Simulation summary

HSE06 hybrid DFT gives a Ge DB (Si3≡Ge•) near the relaxed-Si0.75Ge0.25(001)/SiO2 interface (0.5 Å into the Si0.75Ge0.25 from interface 2, total charge 0, reaction: Ge• + H2O → Ge-OH + H) (remark: one path at one site in one model; the released atom ends up bonded, not free; not checked against measurements) an energy change from the isolated neutral dangling bond and gaseous H2O to the initial state of -0.11 eV and an ETS − E(DB⁰) − E(H2O, gas) of 1.81 eV. LC-ωPBE gives a Sb_2O≡Ga• centre near the interface of Al2O3 on Ga-terminated GaSb(001) (0.2 Å into the GaSb from interface 1, the upper cation-terminated (001) face of GaSb against Al2O3, total charge 0, reaction: Ga• + H2O → Ga-OH + H) (remark: one path at one site in one model; the released atom ends up bonded, not free; the reactants have a lower arrangement; not checked against measurements) an energy change from the isolated neutral dangling bond and gaseous H2O to the initial state of 0.12 eV. r2SCAN+rVV10 gives an Ga3≡As• dangling bond near the HfO2/GaAs(110) interface (1.2 Å into the GaAs from interface 2, the lower (110) face of GaAs against HfO2, total charge 0, reaction: As• + H2O → As-OH + H) (remark: one path at one site in one model; the released atom ends up bonded, not free; an end point may not be fully relaxed; the path dips below its start; not checked against measurements) an energy change from the isolated neutral dangling bond and gaseous H2O to the initial state of -0.91 eV. r2SCAN+rVV10 predicts that a threefold-coordinated Si atom (two Si neighbors, one O neighbor, one dangling bond) near the substrate interface in Si(001)/SiO2/HfO2 model 2 (0.5 Å into the Si from interface 1, the upper (001) face of Si against SiO2, total charge 0, reaction: Si• + H2O → Si-OH + H) (remark: one path at one site in one model; the released atom ends up bonded, not free; not checked against measurements) has an energy change from the isolated neutral dangling bond and gaseous H2O to the initial state of -0.52 eV, an ETS − E(DB⁰) − E(H2O, gas) of -0.14 eV and a ΔEFS vs. DB⁰ + H2O(g) of -2.17 eV.